Formula  Space group  System  Theory  Remark  net magnetic moment μ [μ_B/atom]
WCePb2S6  P4/mmm  -  GGA-PBE  doubtful  0.10
Mn3Li2SbO8  C2/m  -  GGA-PBE  -  0.28
MnP2FeO6  R3  -1.5% biaxial strain in the (0001) plane  GGA-PBEsol  -  0.10
MnCdAsCl  R3m  +2% (10-10) biaxial strain, out-of-plane dimension fixed  GGA-PBE  not the ground state  1.16
MnCuNa2F6  P4mm  -  PBE+U  -  0.00
SnVSe4  P-3m1  -  GGA-PBE  -  0.19
rubidium hexafluoromanganate(IV) (Rb2MnF6)  Fm-3m  -1.6% (111) biaxial strain  HSEsol  -  0.33
FeMnP2Se6  -  2D sheet  DFT-LDA  -  0.50
FeTaGe  P-62m  ferromagnetic order  GGA-PBEsol  -  0.00
Mn4YSi4  P42/n  -  GGA-PBE  -  0.11
V3Ti2Ge3  P63/mcm  on the lattice of Hf3Ti2Ge3  revTPSS  -  0.36
MnNiPI  P3m1  on the lattice of MnZnPI  GGA-PBE  -  1.04